Within BEEF-vdW, hexagonal magnesium cobalt arsenide MgCo6As4 in P-6m2, #187 is found to have a formation energy of -0.23 eV per atom.
Co5O8 in F-43m was studied in DFT (r2SCAN), where its formation energy equals -1.23 eV per atom.
Within optB88-vdW, monoclinic C9H10P2 in P2_1, #4 (remark: doubtful: it includes the strain energy of another functional's geometry) is found to have a formation energy of 0.07 eV per atom.
Within DFT (r2SCAN), orthorhombic RuPt2NiAl4 intermetallic in Cmmm, #65 is found to have a formation energy of -0.90 eV per atom.
monoclinic MnRu5Sn6 intermetallic in C2/m, #12 was studied in DFT (r2SCAN), where its formation energy equals -0.09 eV per atom.
trigonal tantalum tungsten molybdenum nitride Ta2WMoN4 in P3m1, #156 was studied in DFT (r2SCAN), where its formation energy equals -0.82 eV per atom.
rhombohedral AgINi2O6 in R3, #146 was studied in DFT-PBEsol (remark: not the ground state; doubtful: the run may have ended in a false, metastable or unconverged electronic or spin state), where its formation energy equals -0.42 eV per atom.
Within PET-OMat-S (machine-learned potential), GeC2N4 in Pn-3m is found to have a formation energy of 0.16 eV per atom.
Within DFT (LDA), trigonal ordered RhAl0.5In0.5 in P-3m1, #164 (remark: doubtful: it includes the strain energy of another functional's geometry) is found to have a formation energy of -0.72 eV per atom.
hexagonal iron copper silicide FeCuSi in P6_3/mmc, #194 was studied in PET-OMat-S (machine-learned potential) (remark: not the ground state), where its formation energy equals -0.08 eV per atom.
tetragonal Nb5MnRh4 intermetallic in P4/mmm, #123 was studied in BEEF-vdW (remark: doubtful: it includes the strain energy of another functional's geometry), where its formation energy equals -0.32 eV per atom.
Within DFT (LDA), rhombohedral Ta2W3Nb2 intermetallic in R-3m, #166 is found to have a formation energy of -0.05 eV per atom.